Calculated properties

compound, space group, method, remark, formation energy from the elements [eV atom⁻¹]
orthorhombic BaLaSiGe, Cmc2_1, HSE06, -, -0.7
Ag3PSe4, Pmn21, LDA, doubtful: it includes the strain energy of another functional's geometry, 0.0
orthorhombic Zr3S, Cmcm, HSE06, doubtful: it includes the strain energy of another functional's geometry, -0.9
Cd5SeTe4, I-4, LDA, doubtful: it includes the strain energy of another functional's geometry, -0.4
V6IrAu, Pm-3, r²SCAN, -, -0.3
monoclinic Zr4Pd3PtGe4, Pm, r²SCAN, -, -1.0
VMnFeAl, F-43m, PET-OMat-S (machine-learned potential), -, -0.4
monoclinic V2RuIrRh8, C2/m, MACE-MPA-0 (machine-learned potential), -, -0.3